Q: What does optB88-vdW give for TiAsCl [P3m1] (+3% biaxial strain in the (0001) plane, other dimensions held)?
A: The lowest optical phonon frequency at Γ (imaginary shown as negative) is 108.8 1/cm.

Task: estimate the PET-OMAD-S (machine-learned potential) result for Pd₅Ca [P6/mmm] (on the lattice of SrPd5).
Answer: lowest optical phonon frequency at Γ (imaginary shown as negative) 57.05 1/cm

Task: estimate the PET-OMat-S (machine-learned potential) result for Pb₅C₃Ge₂ [Imm2].
Answer: lowest optical phonon frequency at Γ (imaginary shown as negative) 23.21 1/cm

Task: estimate the DFT-PBEsol result for Sr₂GeCrO₆ [P-3m1].
Answer: lowest optical phonon frequency at Γ (imaginary shown as negative) -73.11 1/cm